Zr2MgCF4 (space group No. 166) was studied in r2SCAN+rVV10, where its atomic volume equals 12.0 Å³ per atom.
ZnLaSbO (space group No. 129) was studied in HSE06, where its formation energy from the elements equals -1.88 eV per atom.
IrRh4Sc (space group No. 12) was studied in PBEsol, where its total magnetic moment per atom equals 0.00 μ_B/atom.
BeNb2Ge (space group No. 11) was studied in r²SCAN, where its formation energy from the elements equals -0.51 eV per atom.